Computed values

Rh2FeSi (P4/mmm) by DFT-r2SCAN → resistivity times mean free path along worst axis 11.4 ×10⁻¹⁶ Ω m², spin polarisation of current 23 %
KBaVO4 (Pnma) by DFT-r2SCAN → energy of formation -2.88 eV/atom
K2PaU3O12 (R-3m) by DFT-r2SCAN → volume 19.8 Å³/atom
La3Mg2In4 (C2/m) by DFT-r2SCAN → plasma frequency 2.34 eV, rms Fermi velocity 3.39 ×10⁵ m/s, resistivity times mean free path 31.7 ×10⁻¹⁶ Ω m², lowest plasma frequency 1.72 eV, highest plasma frequency 2.66 eV, resistivity times mean free path along best axis 24.0 ×10⁻¹⁶ Ω m²
La5Mg3 (P4/mmm) by DFT-r2SCAN → permittivity at 633 nm (ε1) -9.3, permittivity at 633 nm (ε2) 22
CrIr4CuGa2 (P4/mmm) by DFT-r2SCAN → electrons per atom (filled shells, Ga 4s) 1.2, band centre from the Fermi level (filled shells, Ga 4s) -7.90 eV, electrons per atom (filled shells, Ga 4p) 2.4, band centre from the Fermi level (filled shells, Ga 4p) -4.71 eV
Y6CuSe3S2 (C2/m) by DFT-r2SCAN → interband ε2 (3 eV) 3.8, interband ε2 (5 eV) 5.5
BaAgAuZn (R3m) by DFT-r2SCAN → reflectance (450 nm) 57 %, reflectance (550 nm) 64 %, reflectance (633 nm) 66 %, reflectance (650 nm) 66 %
K2Np2HfSe6 (C2/m) by r2SCAN+rVV10 shifted to the HSE06 gap → refractive index at long wavelengths 2.59, electronic permittivity 6.70, refractive index at 589 nm 2.81, birefringence at long wavelengths 0.572, birefringence at 589 nm 0.756, onset of direct absorption at 1 per μm 1.67 eV
C6H18N2O6S2Zn (C2/c) by r2SCAN+rVV10 shifted to the HSE06 gap → refractive index at long wavelengths 1.59, electronic permittivity 2.52, refractive index at 589 nm 1.60, birefringence at long wavelengths 0.034, birefringence at 589 nm 0.035, Abbe number 57
BaCe2Se3 (P-3m1) by DFT-HSE06 → computed band gap 0.00 eV
Ba3SnSb2O9 (P-3m1) by DFT-r2SCAN → mean Bader basin volume (Ba) 22.5 Å³, mean Bader basin volume (Sn) 10.3 Å³, mean Bader basin volume (Sb) 11.2 Å³, mean Bader basin volume (O) 13.6 Å³
CaSc5Pt6 (Cmmm) by DFT-r2SCAN → permittivity at 633 nm (ε1) -6.3, permittivity at 633 nm (ε2) 8.6
Ba6Mg5In (Immm) by DFT-r2SCAN → field gradient Vzz (In) -1.65 ×10²¹ V/m², field gradient's asymmetry (In) 0.88, quadrupole coupling size (In) 30.8 MHz, highest NQR line (In) 4.80 MHz
NaMnBr3 (Ama2) by r2SCAN+U+rVV10 → hole density of states mass 5.6 m_e, effective density of valence states at 300 K 3.3e+20 per cm³, distance to the next valence band of its spin 0.01 eV
Li4FeAlO6 (C2) by r2SCAN+U → electrons per atom (filled shells, Fe 3d) 5.6, band centre from the valence band top (filled shells, Fe 3d) -5.29 eV, electrons per atom (filled shells, Al 3p) 0.6, band centre from the valence band top (filled shells, Al 3p) -3.59 eV, electrons per atom (filled shells, O 2p) 5.1, band centre from the valence band top (filled shells, O 2p) -2.17 eV
MnIn2PaO6 (R3) by DFT-HSE06 → computed least direct gap 0.20 eV
Sc6AuZn5 (Cmmm) by DFT-r2SCAN → reflectance (450 nm) 44 %, reflectance (550 nm) 47 %, reflectance (633 nm) 48 %, reflectance (650 nm) 49 %
La4FeSb2S10 (Pbcm) by DFT-r2SCAN → net moment 0.00 μB/atom
La2S6O21 (P-1) by DFT-r2SCAN → elastic constant (C11) 72.7 GPa, elastic constant (C12) 31.6 GPa, elastic constant (C13) 22.2 GPa, elastic constant (C22) 79.8 GPa, elastic constant (C23) 29.2 GPa, elastic constant (C33) 52.0 GPa
NbPd2Pt9 (P4/mmm) by DFT-r2SCAN → mean Bader basin volume (Nb) 11.2 Å³, mean Bader basin volume (Pd) 13.8 Å³, mean Bader basin volume (Pt) 16.1 Å³
Y3Rh9GeB2 (P-3m1) by DFT-r2SCAN → field gradient Vzz (Ge) -1.20 ×10²¹ V/m², field gradient's asymmetry (Ge) 0.00, quadrupole coupling size (Ge) 5.69 MHz, highest NQR line (Ge) 0.949 MHz, field gradient Vzz (B) 0.00 ×10²¹ V/m²
Bi2FeTiO6 (P21/c) by r2SCAN+U → mean Bader charge (Bi) 1.97 e, mean Bader charge (Fe) 1.47 e, mean Bader charge (Ti) 2.36 e, mean Bader charge (O) -1.29 e
Y8GeBi3Te4 (R-3m) by r2SCAN+rVV10 → interband ε2 (0.5 eV) 1.9, interband ε2 (0.75 eV) 1.6, interband ε2 (1 eV) 1.3, interband ε2 (1.25 eV) 2.0, interband ε2 (1.5 eV) 4.8, interband ε2 (2 eV) 8.4